Computed values

r2SCAN+rVV10 gives magnesium cadmium zinc oxide (MgCdZn2O4) (No. 99) an average volume per atom of 12 Å^3/atom.